DFT results

We ran r2SCAN on the (100) facet of zircon-type praseodymium chromate(V) (film thickness 7.2 Å) and found that its computed band gap is 0.00 eV.